Calculated properties

Ti2CuS4 (R-3m); HSE06 hybrid DFT; theoretical spin-resolved band gap (one channel) 0.79 eV
Cu14NiMg (Amm2); r2SCAN meta-GGA; number of electrons in occupied 3d states per Ni atom 9.0; mean energy of the filled nickel 3d states measured from the Fermi level -1.49 eV; number of electrons in occupied 3d states per Cu atom 9.8; mean energy of the filled copper 3d states measured from the Fermi level -3.02 eV
ZrScY2P4 (P2/m); r2SCAN meta-GGA; EFG V_zz (Sc) 0.37 ×10²¹ V/m²; (V_xx − V_yy)/V_zz at the Sc site 0.74; size of the Sc NMR quadrupolar coupling C_Q 1.98 MHz; position of the highest-frequency peak in the scandium NQR spectrum 0.400 MHz; EFG V_zz (Zr) 1.06 ×10²¹ V/m²; (V_xx − V_yy)/V_zz at the Zr site 0.46
SnSc6P2S3 (C2/m); r2SCAN meta-GGA (remark: metallic, and in good metals electrons carry most of the heat); B/G 1.58; longitudinal acoustic velocity 6.54 km s⁻¹; transverse sound velocity 3.83 km s⁻¹; v_m 4.25 km s⁻¹; Debye temperature θ_D 471 K; minimum lattice thermal conductivity κ_min 1.1 W/m·K